Simulation summary

The (010) surface of Ti2Ru (Cmcm) (19.8 Å film) was studied in DFT (r2SCAN), where its vacuum work function equals 4.41 eV.
Within hybrid DFT (HSE06), a (0001)-oriented surface of Ni$_3$Cu$_2$Al (P-3m1) (6.2 Å slab) (remark: doubtful) is found to have a D(E) averaged from about 0.2 eV below to about 0.2 eV above E$_F$ of 0.349 states/eV per atom.
Within hybrid DFT (HSE06), a (11-20)-oriented surface of CaMg$_2$PBi (P3m1) (8.9 Å slab) is found to have a calculated lowest direct band-gap energy E$_{dir}$ of 1.388 eV.
Within DFT-PBEsol, Ta$_5$Rh$_4$Pt (P4/mmm) is found to have a D(E) averaged from about 0.2 eV below to about 0.2 eV above E$_F$ of 0.712 states/eV per atom.